DFT results

1. α-GaN, Cr on the Ga site (Cr(Ga)), charge 0, spin 3/2, about C1 symmetry, nucleus: Ga with 4 N at 1.95 to 1.96 Å, 3.2 Å from the atom with the most spin, mean of 2 alike: HSE06 (remark: the isotropic part lacks core polarization) smallest-magnitude principal value of the ⁶⁹Ga hyperfine tensor 21.1 MHz, ⁶⁹Ga principal hyperfine coupling constant (second largest in magnitude) 21.4 MHz, principal value of A(⁶⁹Ga) with the greatest magnitude 25.2 MHz
2. the gas-phase dissociative electron attachment e⁻ + AlH2(iBu) → AlH2 + iBu⁻: B2GP-PLYP-D3(BJ)//ωB97X-D3(BJ) (remark: not checked against measurements) 0 K thermochemical threshold energy 3.27 eV